When A7 Sb ((11-20) in-plane biaxial strain of +1%) is calculated with DFT-r2SCAN (remark: doubtful: the k-mesh, or the interpolation on it, may be too coarse), the density of states within about 0.2 eV of the Fermi energy is 0.054 states/eV per atom.